We ran PBEsol on the La-Co-Sn compound La$_3$Co$_2$Sn$_7$ [Cmmm] and found that its theoretical bandgap is 0.00 eV. When Ar [Fm-3m] (at 4 GPa) is calculated with LDA (remark: doubtful), the hole conductivity effective mass (directional harmonic mean) is 1.311 m_e. We ran SCAN on the Co-Ni compound CoNi [R-3m] (at 9 GPa) and found that its DOS within ~0.2 eV of E$_F$ is 0.961 states/eV per atom, its ⟨v$_F$⟩ is 3.940 10⁵ m/s, its DOS spin polarization near E$_F$ is -72.69 % and its largest atomic spin magnetic moment is 1.856 Bohr magnetons. Experiment gives CoNi (Fm-3m) at ambient pressure an ordered moment of 1.8 μB (for Co, neutron diffraction). When WPt4Cu3 [I4/mmm] is calculated with EAM (force field), the c$_{44}$ is 88.82 GPa, the Poisson's ratio (Voigt–Reuss–Hill average) is 0.378, the speed of sound (longitudinal, polycrystalline) is 4.001 km/s, the shear sound speed (polycrystalline) is 1.773 km/s and the Debye temperature from elastic constants is 248.5 K. When FeCo2Ga [P4/mmm] is calculated with r2SCAN, the DOS within ~0.2 eV of E$_F$ is 0.395 states/eV per atom, the ⟨v$_F$⟩ is 4.028 10⁵ m/s, the DOS spin polarization near E$_F$ is -1.72 % and the largest atomic spin magnetic moment is 2.942 Bohr magnetons. When the Ag-Zn-Al compound Ag$_2$Zn$_5$Al [Pbam] (biaxially strained by +1% in the (010) plane) is calculated with PBEsol, the DOS within ~0.4 eV of E$_F$ is 0.303 states/eV per atom and the average in-plane normal stress (+ tensile, − compressive) is 0.982 GPa. When strontium indium oxide (SrIn$_2$O$_4$) [Ama2] is calculated with r2SCAN, the conduction-band effective mass is 0.33 m_e. When the Ni-Ag-In compound NiAgIn$_4$ [P4/mmm] is calculated with MN15-L, the theoretical bandgap is 0.00 eV. We ran r²SCAN+rVV10 on ordered SnS$_{0.75}$Se$_{0.25}$ [Pmm2] and found that its cell volume per atom is 24.6 Å^3/atom. We ran GFN1-xTB (tight binding) on InGa3P4 [P3m1] (-3% biaxial strain in the (10-10) plane, other dimensions held) and found that its energy difference ΔE with respect to the unstrained lattice is 24.71 meV per atom and its average in-plane normal stress (+ tensile, − compressive) is -6.118 GPa. We ran r2SCAN on the Pt-Pd-Hg-In compound PtPdHgIn [Pmmm] (at 16 GPa) (remark: doubtful) and found that its unit-cell edge length a is 3.721 angstrom, its b lattice parameter is 4.155 angstrom, its unit cell dimension c is 4.186 angstrom and its maximum first-shell bond length around platinum is 2.949 angstrom. When Mg$_2$Sb$_2$O$_7$ [C2/m] is calculated with SevenNet-0 (machine-learned potential) (remark: without LO-TO splitting), the highest Γ-point phonon frequency is 880 cm-1. We ran evGW@r²SCAN on Pb2ZrSnO6 [Pmm2] (+2% biaxial strain in the (001) plane) and found that its theoretical bandgap is 3.63 eV. We ran PET-OMat-S (machine-learned potential) on the Cr-Cu compound CrCu$_3$ [Pmmn] and found that its cell volume per atom is 12.6 Å^3/atom. We ran PBEsol on PbGeSeO6 [P312] (+1.5% uniaxial strain along [0001]) and found that its cell volume per atom is 12.9 Å^3/atom. When Be2Hg3SSe4 [R3m] is calculated with PBEsol, the cell volume per atom is 23.1 Å^3/atom. We ran r2SCAN on ordered CuIn$_{0.5}$Ga$_{0.5}$S$_2$ [I-42m] and found that its ΔE$_f$ is -0.68 eV/atom. When lanthanum palladium antimonide (LaPd$_2$Sb) [Fm-3m] is calculated with HSE06, the theoretical bandgap is 0.00 eV. We ran r2SCAN on pyrochlore Pb2Ta2O7 [Fd-3m] and found that its Voigt–Reuss–Hill shear modulus is 91.76 GPa, its VRH Young's modulus is 233.9 GPa, its c$_{11}$ is 272.6 GPa, its c$_{12}$ is 123.4 GPa and its c$_{44}$ is 105.3 GPa. We ran PBEsol on ordered SrHf$_{0.5}$Ti$_{0.5}$O$_3$ [I4/m] (sheared by +1.5% between the [001] and [110] axes) (remark: doubtful) and found that its conduction-band effective mass is 0.76 m_e. We ran PET-MAD-S 1.6 (machine-learned potential) on calcium tin oxide (Ca$_2$SnO$_4$) [Pbam] (biaxially strained by +3% in the (001) plane) and found that its energy difference ΔE with respect to the unstrained lattice is 17.75 meV per atom and its average in-plane normal stress (+ tensile, − compressive) is 7.054 GPa. We ran r2SCAN on Sc$_2$AsSe [Pmmn] and found that its ΔE$_f$ is -1.78 eV/atom. We ran OFR2 on nickel molybdenum silicide (NiMo$_2$Si$_2$) [C2/m] (uniaxial strain ∥ [001]: +1%) and found that its DOS within ~0.2 eV of E$_F$ is 0.468 states/eV per atom. We ran r2SCAN on ordered In$_{0.75}$Ga$_{0.25}$As$_{0.75}$P$_{0.25}$ [P4/mmm] and found that its unit-cell edge length a is 3.936 angstrom, its unit cell dimension c is 11.10 angstrom, its ρ$_{calc}$ is 6.471 g/cm³, its average distance from each atom to its closest neighbor is 2.714 angstrom, its minimum first-shell distance around As is 2.651 angstrom and its maximum first-shell bond length around arsenic is 2.897 angstrom. When BaLiBi [P63/mmc] (+1.8% shear strain between [0001] and [1-100]) is calculated with PBEsol, the hole conductivity effective mass (directional harmonic mean) is 0.107 m_e, the energy difference ΔE with respect to the unstrained lattice is 0.851 meV per atom and the shear stress component is 0.466 GPa. We ran r2SCAN on ordered Mg$_{0.5}$Cd$_{0.5}$Se$_{0.25}$Te$_{0.75}$ [Amm2] and found that its theoretical minimum vertical band gap is 1.696 eV. When CH$_4$P$_2$O [P-42$_1$m] (at 3 GPa) is calculated with rVV10, the conduction-band effective mass is 1.00 m_e. We ran PET-OMat-S (machine-learned potential) on Cu2TiSeTe2 [Cmc21] (-0.5% uniaxial strain along [010]) and found that its cell volume per atom is 21.3 Å^3/atom. When the Ta-W-Co compound TaWCo$_6$ [I4mm] is calculated with vdW-DF (remark: doubtful: it includes the strain energy of another functional's geometry), the ΔE$_f$ is -0.06 eV/atom. We ran AM05 on the Hf-Fe-Cu compound Hf$_2$FeCu [P4/mmm] and found that its ΔE$_f$ is -0.22 eV/atom. When beryllium nickel palladium oxide (Be$_2$NiPdO$_6$) [R3] is calculated with RPA@r²SCAN, the ΔE$_f$ is -1.34 eV/atom. We ran MACE-MPA-0+D3(BJ) (machine-learned potential) on YAgSeTe [R-3m] and found that its cell volume per atom is 26.5 Å^3/atom.